First-principles data

compound	symmetry	case	functional	remark	result	expt.
Mn₂Fe₃Ni₂	I4mm	-3% equibiaxial strain in (110)	GGA-PBEsol	doubtful	lattice constant a 2.432 Å; lattice parameter c 23.86 Å; D_calc 9.305 g/cm^3; average nearest-neighbor distance 2.373 Å; minimum first-shell distance around Ni 2.395 Å; first-shell Ni bond distance (max.) 2.484 Å	-
Ti₂ZnN	R3̄m	uniaxial strain ε = +2.4% along [11̄00]	GGA-PBEsol	-	V/N 12.8 A^3/atom	-
cesium hexachlorotantalate	C2/m	-	r²SCAN	-	formation enthalpy -1.82 eV atom⁻¹	CsTaCl6 (phase not stated): formation enthalpy = -1410 kJ/mol (single crystal, 298 K)
Sn2SSe3	Cm	on the lattice of Ge2SSe3	GW (G0W0 from HSE06)	-	computed band gap Eg 2.73 eV	-
Mg₂ZnSb₂	P3m1	-	GGA-PBEsol	-	electronic DOS in a window of about ±0.2 eV centered on the Fermi energy 0.115 states/eV per atom; G_Hill 19.52 GPa; E_VRH 51.66 GPa; single-crystal elastic constant C11 80.62 GPa; single-crystal elastic constant C12 41.63 GPa; single-crystal elastic constant C13 28.44 GPa	-
Sr₅Bi₂OTe	P4/mmm	-	TASK	-	effective mass of electrons 0.29 m0	-
C₁₂H₁₂S₄	P2₁/c	P = 4 GPa	LDA	-	directionally averaged hole effective mass (harmonic mean) 0.536 m0	-
TiAg₂Al	P4/mmm	using the TiCu₂Al cell parameters	HISS	-	computed band gap Eg 0.00 eV	-